DFT results

CdMgO4Zn2 in P3m1, trigonal; SevenNet-l3i5 (machine-learned potential); shear modulus (Hill average): 32.74 GPa; Young's modulus (Hill average): 89.67 GPa; elastic constant C11: 158.4 GPa; elastic constant C12: 91.37 GPa; elastic constant C13: 88.19 GPa; elastic constant C33: 180.6 GPa
As2B6N3P in P31m, trigonal; GGA-PBE; shear modulus (Hill average): 133.5 GPa; Young's modulus (Hill average): 324.9 GPa; highest zone-centre vibration of the computed cell: 945.2 cm⁻¹; Poisson's ratio (Hill average): 0.217; Vickers hardness (empirical estimate): 20.16 GPa; longitudinal speed of sound in a polycrystal: 9.403 km/s
HfN3Ti2 in P-3m1, trigonal; PET-MAD-S 1.6 (machine-learned potential); shear modulus (Hill average): 148.8 GPa; Young's modulus (Hill average): 368.8 GPa; elastic constant C11: 416.8 GPa; elastic constant C12: 122.3 GPa; elastic constant C13: 160.9 GPa; elastic constant C33: 400.6 GPa
CGeMn2Y in Cmcm, orthorhombic; PET-OMat-S (machine-learned potential); shear modulus (Hill average): 70.09 GPa; Young's modulus (Hill average): 179.3 GPa
ScGe2InTe5 in P3m1; DFT-LDA; shear modulus (Hill average): 18.02 GPa; Young's modulus (Hill average): 46.81 GPa; elastic constant C11: 74.01 GPa; elastic constant C12: 26.67 GPa; elastic constant C13: 23.44 GPa; elastic constant C33: 56.61 GPa
NbO8Ru2V in Immm, orthorhombic; SevenNet-0 (machine-learned potential); shear modulus (Hill average): 64.31 GPa; Young's modulus (Hill average): 173.5 GPa; highest zone-centre vibration of the computed cell: 662.0 cm⁻¹
Na2NbO6Ta in Fm-3m, cubic; GGA-PBEsol; shear modulus (Hill average): 111.9 GPa; Young's modulus (Hill average): 283.1 GPa; elastic constant C11: 453.5 GPa; elastic constant C12: 74.18 GPa; elastic constant C44: 77.49 GPa; highest zone-centre vibration of the computed cell: 954.4 cm⁻¹
Ge2Si6TaTi2V in C2, monoclinic; PET-OMat-S (machine-learned potential); shear modulus (Hill average): 109.0 GPa; Young's modulus (Hill average): 263.5 GPa; highest zone-centre vibration of the computed cell: 409.6 cm⁻¹; energy of mixing from TiVGeSi3 and TiTaGeSi3 in the C2 structure: 0.926 meV/atom
CaMgO4 in P2_1/c, monoclinic; MACE-MPA-0 (machine-learned potential); shear modulus (Hill average): 41.02 GPa; Young's modulus (Hill average): 109.6 GPa; Poisson's ratio (Hill average): 0.336; longitudinal speed of sound in a polycrystal: 7.348 km/s; transverse speed of sound in a polycrystal: 3.653 km/s; elastic Debye temperature: 539.8 K
Ge4HfSi4Zr3 in C222, orthorhombic; PET-OMat-S (machine-learned potential); shear modulus (Hill average): 80.45 GPa; Young's modulus (Hill average): 196.7 GPa; highest zone-centre vibration of the computed cell: 319.3 cm⁻¹; energy of mixing from ZrGeSi and HfGeSi in the F222 structure: -1.390 meV/atom
GeSi3TaW in Amm2, orthorhombic; SevenNet-l3i5 (machine-learned potential); shear modulus (Hill average): 92.29 GPa; Young's modulus (Hill average): 240.3 GPa
B1 common salt; MACE-MPA-0 (machine-learned potential); shear modulus (Hill average): 13.94 GPa; Young's modulus (Hill average): 34.17 GPa; elastic constant C11: 42.83 GPa; elastic constant C12: 9.70 GPa; elastic constant C44: 12.42 GPa; Poisson's ratio (Hill average): 0.226; vs experiment: shear modulus = 14.8 GPa, Young's modulus = 40 GPa (polycrystal, hot forged), C11 = 49.1 GPa (cubic, single crystal, 298 K, adiabatic), C12 = 12.88 GPa (cubic, single crystal, 298 K), C44 = 12.8 GPa (293 K), Poisson's ratio = 0.25 (cubic, polycrystal, 293 K)